DFT (PBEsol) run on BN, sheet, under +1.6% of biaxial strain in its plane finished: unit-cell parameter a = 2.544 Å, thickness t measured between outermost atomic centres = 0.000 Å